Simulation summary

[mBJ] BaAgBiTe3 (space group P21/m): calculated band-gap energy = 1.0 eV